Computed values

Q: What does PET-OMAD-S (machine-learned potential) give for beta-tin Si (space group I41/amd) (uniaxial strain ε = +2.4% along [110])?
A: The lowest optical phonon at the zone centre (negative if imaginary) is 133.4 cm⁻¹.

Task: estimate the PBEsol result for wurtzite InN (space group P63mc) (+3% biaxial strain in the (0001) plane, other dimensions held).
Answer: lowest optical phonon at the zone centre (negative if imaginary) 88.48 cm⁻¹

Q: What does LDA give for Sb2Te3 (space group R-3m) (+0.75% uniaxial strain along [11-20])?
A: The lowest optical phonon at the zone centre (negative if imaginary) is 52.56 cm⁻¹.

Q: What does PBE give for an atomically thin sheet of HfSe2 (biaxially strained in plane by -0.8%)?
A: The lowest optical phonon at the zone centre (negative if imaginary) is 89.78 cm⁻¹.

Task: estimate the PBEsol result for trigonal ordered In0.5Ga0.5Sb (space group P3m1).
Answer: lowest optical phonon at the zone centre (negative if imaginary) 31.06 cm⁻¹

Task: estimate the PBEsol result for orthorhombic NiSi (space group Pmmn) (uniaxial strain ε = +2.4% along [010]).
Answer: lowest optical phonon at the zone centre (negative if imaginary) 171.4 cm⁻¹

Q: What does LDA give for orthorhombic CdMgSeTe (space group Pmm2)?
A: The lowest optical phonon at the zone centre (negative if imaginary) is 43.24 cm⁻¹.

Q: What does PET-OMat-S (machine-learned potential) give for orthorhombic Ni5PdFeMn (space group Pmm2)?
A: The lowest optical phonon at the zone centre (negative if imaginary) is 130.6 cm⁻¹.

Q: What does PET-MAD-S 1.6 (machine-learned potential) give for trigonal YGaIn2N4 (space group P3m1)?
A: The lowest optical phonon at the zone centre (negative if imaginary) is 33.42 cm⁻¹.

Q: What does GFN1-xTB (tight binding) give for trigonal SnGe4Si (space group P3m1)?
A: The lowest optical phonon at the zone centre (negative if imaginary) is 35.63 cm⁻¹.

Task: estimate the PBEsol result for hexagonal Hg2K2PSb (space group P-6m2).
Answer: lowest optical phonon at the zone centre (negative if imaginary) -32.08 cm⁻¹

Q: What does Stillinger-Weber (force field) give for an atomically thin sheet of MoTe2 (+2.4% uniaxial strain along the shortest lattice vector)?
A: The lowest optical phonon at the zone centre (negative if imaginary) is 116.7 cm⁻¹.

Q: What does PBEsol give for trigonal AlInPSb (space group P3m1) ((11-20)-plane biaxial strain: +0.75%)?
A: The lowest optical phonon at the zone centre (negative if imaginary) is 46.15 cm⁻¹.

Task: estimate the PET-MAD-S 1.6 (machine-learned potential) result for monoclinic WMo2TaAs6 (space group Cm).
Answer: lowest optical phonon at the zone centre (negative if imaginary) 84.90 cm⁻¹

Task: estimate the WC result for RbLaS2 (space group R-3m) (-2% biaxial strain in the (0001) plane).
Answer: lowest optical phonon at the zone centre (negative if imaginary) 72.38 cm⁻¹

Task: estimate the PBE result for tetragonal GaYN2 (space group I41/amd).
Answer: lowest optical phonon at the zone centre (negative if imaginary) -236.4 cm⁻¹